Compound & Space group & System & Theory & Remark & Result \\
\hline
AlPt$_2$ & - & (100) film, approx. thickness 11 Å, Au instead of the outermost Pt & DFT-r2SCAN & - & density of states within about 0.2 eV of the Fermi level 0.404 states/eV per atom \\
Al$_2$PtRh & Cmmm & - & PBEsol+DMFT & - & largest lasting moment of a d shell in the paramagnet 0.052 μB; largest instantaneous moment of a d shell 1.114 μB \\
Ga$_2$Te$_5$ & C2/m & sheet, 1 ML & DFT (LDA) & - & electron affinity 4.28 eV \\
Cu4CoSi2S7 & C2 & - & DFT-PBEsol & not the ground state & shear modulus (Hill average) 38.82 GPa; Young's modulus (Hill average) 102.6 GPa; largest spin moment on one atom 1.948 μB; Poisson's ratio (Hill average) 0.321; longitudinal speed of sound in a polycrystal 5.954 km/s; transverse speed of sound in a polycrystal 3.057 km/s \\
Li3Tl & Fm-3m & neutral Li vacancy (next to 4 Li and 4 Tl), 32-atom cell & DFT-HSE06 & - & density of states within about 0.4 eV of the Fermi level 0.341 states/eV per atom \\
Ga3AlP2Sb2 & P3m1 & - & PET-OMAD-S (machine-learned potential) & - & shear modulus (Hill average) 29.93 GPa; Young's modulus (Hill average) 77.08 GPa; elastic constant C11 99.07 GPa; elastic constant C12 44.15 GPa; elastic constant C13 31.41 GPa; elastic constant C33 133.4 GPa \\
Fe$_4$HfZr & F-43m & Ru$_\text{Fe}$ center, 1-in-16 replacement & PBEsol+DMFT & - & largest lasting moment of a d shell in the paramagnet 0.852 μB; largest instantaneous moment of a d shell 1.983 μB \\
Ga$_2$In$_3$N$_6$Sc & P3m1 & neutral V$_\text{N}$ center (site 3 of 6), simulation box of 36 atoms & DD-r2SCANH & doubtful: the moment doesn't fit the electron count, so bands are partly filled on this k-mesh & theoretical widest gap near the Fermi level 1.734 eV; theoretical gap between filled and empty levels 0.000 eV; net spin moment of the cell 0.556 μB; largest spin moment on one atom 0.060 μB \\
F$_3$Ge$_3$O$_4$P & P1 & - & DFT-HSE06 & - & theoretical widest gap near the Fermi level 5.398 eV; theoretical gap between filled and empty levels 5.398 eV \\
C$_7$Hf$_6$Nb & R-3m & neutral V$_\text{C}$ center (site 1 of 4), simulation box of 42 atoms & DFT-PBEsol & - & density of states within about 0.4 eV of the Fermi level 0.194 states/eV per atom \\
Mn3Ga2Al2 & - & (100) film, about 8 Å thick (on the ordered crystal's own axes), with Sn for the outermost Al & DFT-PBEsol & - & density of states within about 0.2 eV of the Fermi level 0.627 states/eV per atom; spin polarisation near the Fermi level -5.93 %; largest spin moment on one atom 2.983 μB \\
Al$_2$Cu$_3$Ti & P6$_3$/mmc & neutral V$_\text{Ti}$ center, simulation box of 48 atoms & DFT-r2SCAN & - & density of states within about 0.4 eV of the Fermi level 0.444 states/eV per atom \\